Calculated properties

With r2SCAN meta-GGA, we obtain for an In atom (bonded to 5 O; to 6 O without the defect; 2.86 Å from the defect) at an O vacancy (charge +2; the missing O was bonded to 3 In and 1 Zn; nearest metals Zn at 1.3 Å, In at 2.3 Å, In at 2.4 Å, In at 2.9 Å and Zn at 3.2 Å) in amorphous oxide of In and Zn in the atomic ratio 5:1 (remark: not checked against measurements; a learned potential made the glass; includes a lasting rearrangement of the glass; without the cell's charged background, about 0.2 eV higher per unit of positive charge; with the core hole its sign may differ) an In 1s XPS binding energy shift (initial-state approximation) referenced to the mean of all In sites in the defect-free film of 0.31 eV and an initial-state contribution to the In 1s binding energy shift, referenced to the same atom with no defect present of 0.54 eV.
Calculations on an In atom (bonded to 6 O; 3.66 Å from the defect) at interstitial H (charge -1; as H on metal; nearest metals Zn at 1.9 Å, In at 2.0 Å, Zn at 2.1 Å, Zn at 2.8 Å and In at 3.3 Å) in amorphous In-Zn oxide (In:Zn = 2:1) with r2SCAN meta-GGA (remark: not checked against measurements; a learned potential made the glass; usually not the lowest form at this charge; without the cell's charged background, about 0.2 eV higher per unit of positive charge; with the core hole its sign may differ) yield an In 1s XPS binding energy shift (initial-state approximation) referenced to the mean of all In sites in the defect-free film of 0.04 eV and an initial-state contribution to the In 1s binding energy shift, referenced to the same atom with no defect present of -0.05 eV.
Calculations on an In atom (bonded to 5 O; to 6 O without the defect; 3.77 Å from the defect) at an O vacancy with one H 3.3 Å away (charge -1; as H on metal; the missing O was bonded to 1 In and 2 Ga; the metals nearest to the vacant site are In at 1.5 Å, Ga at 1.7 Å, Ga at 2.7 Å, Ga at 3.5 Å and In at 3.7 Å) in amorphous oxide of In and Ga in the atomic ratio 1:1 with r2SCAN meta-GGA (remark: not checked against measurements; a learned potential made the glass; metals trap two of the electrons, and in HSE06 such forms are almost never as stable as charge +1; without the cell's charged background, about 0.2 eV higher per unit of positive charge; with the core hole its sign may differ) yield an In 1s XPS binding energy shift (initial-state approximation) referenced to the mean of all In sites in the defect-free film of -0.28 eV and an initial-state contribution to the In 1s binding energy shift, referenced to the same atom with no defect present of 0.14 eV.
Calculations on an In atom (with a share of the trapped electrons; neighbours O at 2.20, 2.22, 2.23 and 2.48 Å; nearest metal Ga at 2.67 Å; 2.86 Å from the defect) at interstitial H (charge -1; as a hydroxyl; nearest metals In at 2.5 Å, In at 2.5 Å, Zn at 2.9 Å, In at 2.9 Å and Zn at 3.0 Å) in In-Ga-Zn oxide (amorphous, 2:1:3 metal atomic ratio) with r2SCAN meta-GGA (remark: not checked against measurements; a learned potential made the glass; metals trap two of the electrons, and in HSE06 such forms are almost never as stable as charge +1; includes a lasting rearrangement of the glass; without the cell's charged background, about 0.2 eV higher per unit of positive charge; with the core hole its sign may differ) yield an In 1s XPS binding energy shift (initial-state approximation) referenced to the mean of all In sites in the defect-free film of 0.49 eV and an initial-state contribution to the In 1s binding energy shift, referenced to the same atom with no defect present of 0.26 eV.
Calculations on an In atom (bonded to 5 O; 3.93 Å from the defect) at an O vacancy holding one H (charge -1; as H on metal; the missing O was bonded to 3 In and 1 Ga; nearest metals Ga at 1.7 Å, In at 1.9 Å, In at 2.4 Å, In at 2.5 Å and In at 3.6 Å) in amorphous oxide of In and Ga in the atomic ratio 3:1 with r2SCAN meta-GGA (remark: not checked against measurements; a learned potential made the glass; it may ionize in a larger cell; metals trap two of the electrons, and in HSE06 such forms are almost never as stable as charge +1; without the cell's charged background, about 0.2 eV higher per unit of positive charge; with the core hole its sign may differ) yield an In 1s XPS binding energy shift (initial-state approximation) referenced to the mean of all In sites in the defect-free film of -0.23 eV and an initial-state contribution to the In 1s binding energy shift, referenced to the same atom with no defect present of -0.01 eV.
With r2SCAN meta-GGA, we obtain for an In atom (neighbours O at 2.12, 2.14, 2.14, 2.16, 2.22 and 2.43 Å; nearest metal Ga at 3.09 Å; 3.91 Å from the defect) at interstitial H (charge +1; as a hydroxyl; nearest metals Ga at 2.5 Å, Ga at 2.6 Å, In at 2.8 Å, Ga at 2.8 Å and Ga at 2.8 Å) in amorphous oxide of In and Ga in the atomic ratio 1:5 (remark: not checked against measurements; a learned potential made the glass; includes a lasting rearrangement of the glass; without the cell's charged background, about 0.2 eV higher per unit of positive charge; with the core hole its sign may differ) an In 1s XPS binding energy shift (initial-state approximation) referenced to the mean of all In sites in the defect-free film of -0.39 eV and an initial-state contribution to the In 1s binding energy shift, referenced to the same atom with no defect present of 0.18 eV.
Calculations on an In atom (bonded to 5 O; 3.10 Å from the defect) at interstitial H (charge +1; as a hydroxyl; nearest metals Ga at 2.5 Å, In at 2.6 Å, In at 2.8 Å, In at 2.8 Å and In at 3.1 Å) in In-Ga-Zn oxide (amorphous, 2:3:1 metal atomic ratio) with r2SCAN meta-GGA (remark: not checked against measurements; a learned potential made the glass; without the cell's charged background, about 0.2 eV higher per unit of positive charge; with the core hole its sign may differ) yield an In 1s XPS binding energy shift (initial-state approximation) referenced to the mean of all In sites in the defect-free film of -0.15 eV and an initial-state contribution to the In 1s binding energy shift, referenced to the same atom with no defect present of 0.07 eV.
With r2SCAN meta-GGA, we obtain for an In atom (with a share of the trapped electrons; neighbours O at 2.12, 2.14, 2.16 and 2.45 Å; nearest metal Zn at 2.75 Å; 3.15 Å from the defect) at interstitial H (charge -1; as a hydroxyl; nearest metals Zn at 2.4 Å, Zn at 2.4 Å, Ga at 2.8 Å, In at 2.9 Å and Ga at 3.0 Å) in In-Ga-Zn oxide (amorphous, 2:1:1 metal atomic ratio) (remark: not checked against measurements; a learned potential made the glass; it may ionize in a larger cell; metals trap two of the electrons, and in HSE06 such forms are almost never as stable as charge +1; without the cell's charged background, about 0.2 eV higher per unit of positive charge; with the core hole its sign may differ) an In 1s XPS binding energy shift (initial-state approximation) referenced to the mean of all In sites in the defect-free film of 0.29 eV and an initial-state contribution to the In 1s binding energy shift, referenced to the same atom with no defect present of 0.32 eV.
Calculations on an In atom (neighbours O at 2.08, 2.10, 2.12, 2.18 and 2.23 Å; nearest metal Ga at 2.98 Å; 2.53 Å from the defect) at an O vacancy (charge +2; the missing O was bonded to 1 In, 1 Ga and 2 Zn; nearest metals Zn at 1.9 Å, Ga at 2.0 Å, Zn at 2.4 Å, In at 2.5 Å and Ga at 3.2 Å) in InGaZnO₄ in the amorphous state with r2SCAN meta-GGA (remark: not checked against measurements; a learned potential made the glass; without the cell's charged background, about 0.2 eV higher per unit of positive charge; with the core hole its sign may differ) yield an In 1s XPS binding energy shift (initial-state approximation) referenced to the mean of all In sites in the defect-free film of 0.15 eV and an initial-state contribution to the In 1s binding energy shift, referenced to the same atom with no defect present of 0.30 eV.
With r2SCAN meta-GGA, we obtain for an In atom (neighbours O at 2.03, 2.09, 2.12 and 2.39 Å; H at 1.80 Å; nearest metal Zn at 3.25 Å; 1.8 Å from the defect) at an O vacancy holding two H (charge 0; as two H on metals; the missing O was bonded to 2 In, 1 Ga and 1 Zn; nearest metals Zn at 2.1 Å, Ga at 2.1 Å, In at 2.2 Å, In at 2.3 Å and In at 3.4 Å) in In-Ga-Zn oxide (amorphous, 5:1:3 metal atomic ratio) (remark: not checked against measurements; a learned potential made the glass; with the core hole its sign may differ) an In 1s XPS binding energy shift (initial-state approximation) referenced to the mean of all In sites in the defect-free film of -0.25 eV and an initial-state contribution to the In 1s binding energy shift, referenced to the same atom with no defect present of 0.00 eV.
Calculations on an In atom (bonded to 6 O; 3.68 Å from the defect) at an O vacancy (charge +2; the missing O was bonded to 2 In and 1 Ga; nearest metals Ga at 2.1 Å, In at 2.2 Å, In at 2.3 Å, In at 3.2 Å and Zn at 3.3 Å) in amorphous In-Ga-Zn oxide (In:Ga:Zn = 3:1:1) with r2SCAN meta-GGA (remark: not checked against measurements; a learned potential made the glass; includes a lasting rearrangement of the glass; without the cell's charged background, about 0.2 eV higher per unit of positive charge; with the core hole its sign may differ) yield an In 1s XPS binding energy shift (initial-state approximation) referenced to the mean of all In sites in the defect-free film of -0.20 eV and an initial-state contribution to the In 1s binding energy shift, referenced to the same atom with no defect present of -0.11 eV.
With r2SCAN meta-GGA, we obtain for an In atom (bonded to 5 O and 1 H; to 5 O without the defect; 2.07 Å from the defect) at interstitial H (charge -1; as H on metal; nearest metals Ga at 1.6 Å, In at 2.1 Å, Ga at 2.8 Å, Ga at 2.8 Å and Ga at 2.8 Å) in amorphous oxide of In and Ga in the atomic ratio 1:2 (remark: not checked against measurements; a learned potential made the glass; usually not the lowest form at this charge; without the cell's charged background, about 0.2 eV higher per unit of positive charge; with the core hole its sign may differ) an In 1s XPS binding energy shift (initial-state approximation) referenced to the mean of all In sites in the defect-free film of -0.23 eV and an initial-state contribution to the In 1s binding energy shift, referenced to the same atom with no defect present of -0.05 eV.